DFT results

Task: estimate the r²SCAN+D3(BJ)-ATM result for BaLiSScSe2 (Cmcm, no. 63) (under biaxial strain of +1% in the (100) plane).
Answer: strain energy Es 1.607 meV atom⁻¹ and average in-plane stress (tensile positive) 1.097 GPa

Q: What does r²SCAN give for palmierite-type strontium orthovanadate (under biaxial strain of -1.2% in the (0001) plane)?
A: The strain energy Es is 1.813 meV atom⁻¹ and the average in-plane stress (tensile positive) is -1.757 GPa.

Task: estimate the PET-OMAD-S (machine-learned potential) result for ordered Ge0.375Si0.625 (R3m, no. 160) (uniaxial ε_[0001] = +1.6%, ε⊥ = 0).
Answer: strain energy Es 2.499 meV atom⁻¹ and uniaxial stress σ (positive in tension) 2.395 GPa

Task: estimate the r²SCAN result for ordered CuAlSe0.5S1.5 (C2, no. 5) (uniaxial ε_[010] = +2%, ε⊥ = 0).
Answer: strain energy Es 2.672 meV atom⁻¹ and uniaxial stress σ (positive in tension) 2.206 GPa

Task: estimate the rigid-ion Morse (force field) result for GeO4Ti (I-4m2, no. 119) (under biaxial strain of -1.2% in the (001) plane).
Answer: strain energy Es 3.375 meV atom⁻¹ and average in-plane stress (tensile positive) -4.190 GPa

Q: What does rSCAN give for aluminum thiophosphate (AlPS4) (I-4, no. 82) (under biaxial strain of +1.5% in the (001) plane)?
A: The strain energy Es is 0.643 meV atom⁻¹ and the average in-plane stress (tensile positive) is 0.347 GPa.

Task: estimate the PBEsol+D3(BJ) result for InAlP2 (P3m1) (+3% biaxial strain in the (0001) plane).
Answer: strain energy Es 19.87 meV atom⁻¹ and average in-plane stress (tensile positive) 4.514 GPa

Task: estimate the GGA-PBEsol result for ordered Cd0.75Hg0.25Te (R3m, no. 160) (+2.25% uniaxial deformation along [1-100]).
Answer: strain energy Es 2.175 meV atom⁻¹ and uniaxial stress σ (positive in tension) 0.920 GPa

Q: What does rev-vdW-DF2 give for rhombohedral bismuth telluride (-3% uniaxial deformation along [11-20])?
A: The strain energy Es is 4.814 meV atom⁻¹ and the uniaxial stress σ (positive in tension) is -1.445 GPa.

Task: estimate the GGA-PBEsol result for Sc3InN4 (Pm-3m) (-1% uniaxial strain along [111]).
Answer: strain energy Es 1.329 meV atom⁻¹ and uniaxial stress σ (positive in tension) -3.605 GPa

Q: What does GGA-PBEsol give for AlN3ScY (P3m1, no. 156) (+2% uniaxial deformation along [0001])?
A: The strain energy Es is 5.382 meV atom⁻¹ and the uniaxial stress σ (positive in tension) is 7.860 GPa.

Q: What does r²SCAN+D3(BJ)-ATM give for CsSrCO3F (P-6m2) (-0.75% biaxial strain in the (11-20) plane)?
A: The strain energy Es is 0.591 meV atom⁻¹ and the average in-plane stress (tensile positive) is -0.735 GPa.

Task: estimate the PBEsol+D3(BJ)-ATM+SOC result for cubic barium disilicide (under biaxial strain of -2.4% in the (001) plane).
Answer: strain energy Es 8.467 meV atom⁻¹ and average in-plane stress (tensile positive) -2.401 GPa

Task: estimate the SOGGA result for AlCdGaSe3Te (P1, no. 1) (under biaxial strain of +3% in the (100) plane).
Answer: strain energy Es 9.138 meV atom⁻¹ and average in-plane stress (tensile positive) 1.847 GPa

Task: estimate the PET-OMAD-S (machine-learned potential) result for beta1-AlCu3 (Fm-3m, no. 225) (+2% uniaxial deformation along [001]).
Answer: strain energy Es 0.069 meV atom⁻¹ and uniaxial stress σ (positive in tension) 0.052 GPa

Task: estimate the BEEF-vdW result for InGaSTe (P-3m1) (-1.5% biaxial strain in the (0001) plane).
Answer: strain energy Es 3.163 meV atom⁻¹ and average in-plane stress (tensile positive) -1.026 GPa